Computed values

Crystal, Symmetry, System, Functional, Remark, Electron effective mass [m_e], observed
In2TeSe, -, sheet, DFT-r2SCAN, -, 0.19, -
Ba3AsPO8, R3m, uniaxial strain ε = +1.5% along [0001], DFT-r2SCAN, -, 0.53, -
CsCl-type CsBr, -, -, DFT-r2SCAN, -, 0.32, -
alpha-MgH2, -, under 4 GPa, PW91, -, 0.51, -
CdZnS2, R3m, +1.12% [11-20]/[1-100] shear strain, DFT-PBE, doubtful: the differences between the cells may be largely numerical noise or rounding, 0.14, -
K2NiF4-type Ca2SiO4, -, +1% isotropic strain within the (110) plane, DFT (LDA), -, 0.61, -
LuIn2GaO6, R3, -, DFT (LDA), -, 0.26, -
ZnTeO4, F-43m, -, DFT-PBEsol, -, 0.28, -
SnGeO4, Pnc2, -1.5% isotropic strain within the (001) plane, rev-vdW-DF2, -, 0.19, -
Al2CS, R3m, -1.2% isotropic strain within the (0001) plane, DFT-PBEsol, -, 0.31, -
Sc2PbZrO6, P4/mmm, -, mBJ, -, 0.46, -
TeF4, P2_12_12_1, +4.5% [001]/[010] shear strain, PBEsol+D3(BJ), -, 1.17, -
Ca2LaRuO6, R-3, -, DFT-r2SCAN, -, 1.00, -
SrAl2PbO6, Imm2, -, PBE+U, doubtful: the gap is so narrow that the bands may be inverted, 0.25, -
CsSrF3, Pm-3m, -, r2SCAN+D3(BJ), -, 0.46, -
SrMgTi2O6, P4mm, -, DFT-PBEsol, doubtful, 0.71, -
Mg3Zn5O8, Pm, uniaxial strain ε = +1% along [001], PW91, -, 0.24, -
Sr2SbCl, P3m1, -, DFT (LDA), -, 0.26, -
InSbSe2Te, R3m, -, PBEsol+D3, doubtful: the gap is so narrow that the bands may be inverted, 0.16, -
Cd2Hg2Cl3I5, Pmm2, +3% biaxial strain in the (001) plane, rSCAN, -, 0.27, -
GeSi4C5, R3m, -, GFN1-xTB (tight binding), -, 0.48, -
wadsleyite (Mg2SiO4), Imma, "under uniaxial strain of +1% in the [001] direction, other dimensions fixed", DFT-PBEsol, -, 0.39, -
ZrSnHf2Si2O12, C2, -, DFT-PBE, -, 0.92, -
low quartz (SiO2), -, "biaxially strained by +2.4% in the (0001) plane, cell otherwise fixed", revPBE, -, 0.52, "SiO2 (amorphous): electron mass 0.5 m_e (film, tunnelling effective mass, thermally grown thin oxide, Fowler-Nordheim tunnelling)"